In2GaAs2Sb [P-3m1], (10-10) slab, 10.2 Å film by PBEsol → surface energy γ 0.44 J m-2